Calculated properties

r²SCAN run on intermetallic V4Mo2Ru3 (P-3m1) finished: C11 = 384 GPa, C12 = 211 GPa, C13 = 191 GPa, C33 = 385 GPa, C44 = 114 GPa, C14 = 1.1 GPa
r²SCAN run on Nd(ClO4)3 (P63/m) finished: C11 = 37.1 GPa, C12 = 16.8 GPa, C13 = 29.1 GPa, C33 = 83.6 GPa, C44 = 25.4 GPa
r²SCAN run on intermetallic Co2Zn11 (I-43m) finished: C11 = 219 GPa, C12 = 61.9 GPa, C44 = 43.4 GPa
r²SCAN run on V3SiN (Cmcm) finished: C44 = 74.3 GPa, C55 = 158 GPa, C66 = 176 GPa
r²SCAN run on Ba2Pd2In (Cmmm) finished: C11 = 53.7 GPa, C12 = 33.7 GPa, C13 = 34.0 GPa, C22 = 77.0 GPa, C23 = 27.3 GPa, C33 = 62.8 GPa
r²SCAN run on intermetallic La5Ni6In11 (Cmmm) finished: C44 = 47.6 GPa, C55 = 39.9 GPa, C66 = 39.0 GPa
r2SCAN+rVV10 run on barium indium tantalum sulfide Ba2InTaS6 (P21/c) finished: C46 = -3.0 GPa
r²SCAN run on intermetallic Pt3Au5 (Cmmm) finished: C11 = 215 GPa, C12 = 181 GPa, C13 = 182 GPa, C22 = 217 GPa, C23 = 183 GPa, C33 = 217 GPa